Computed values

[RPBE//r2SCAN+rVV10] clean (2×2) adatom-reconstructed Si(111) surface, with rest atoms, after uptake of 10.4 H atoms/nm², removal of one surface atom as SiH4(g), 1.53 nm² surface cell (remark: not checked against measurements; a rebuilt layer, which a real surface needn't reach; an upper bound): E_removal (easiest site found, any ligands from the surface) = 2.09 eV
[rev-vdW-DF2//r2SCAN+rVV10] clean Al(100) surface, removal of one surface atom as Al(g), 1.27 nm² surface cell (remark: not checked against measurements; an upper bound): E_removal (easiest site found, any ligands from the surface) = 3.69 eV
[r2SCAN+rVV10] bare Cu(110) following fluorine adsorption, 11.2 × 10¹⁴ cm⁻² F added, removal of one surface atom as CuF(g), 0.72 nm² surface cell (remark: not checked against measurements; a rebuilt layer, which a real surface needn't reach; an upper bound): E_removal (easiest site found, any ligands from the surface) = 3.61 eV
[r2SCAN+rVV10] Si0.5Ge0.5(100)-(2×1), with one Cl on each dimer atom, after adsorbing 6.5 O per nm², removal of one surface atom as GeCl(g), 1.23 nm² cell (remark: not checked against measurements; a rebuilt layer, which a real surface needn't reach; an upper bound; one random arrangement of the alloy): E_removal (easiest site found, any ligands from the surface) = 2.31 eV
[HSE06//r2SCAN+rVV10] amorphous InGaZnO₄ with 12.0 HF nm⁻² adsorbed on the clean surface, removal of one surface atom as H2O(g), 1.16 nm² surface cell (remark: not checked against measurements; a rebuilt layer, which a real surface needn't reach; an upper bound; one patch of a glass that a learned potential made): E_removal (easiest site found, any ligands from the surface) = 0.85 eV
[RPBE//r2SCAN+rVV10] m-HfO₂(1̄11), initially bare, θ(HF) = 10.7 nm⁻², removal of one surface atom as H2O(g), 1.31 nm² surface cell (remark: not checked against measurements; a rebuilt layer, which a real surface needn't reach; an upper bound): E_removal (easiest site found, any ligands from the surface) = 0.14 eV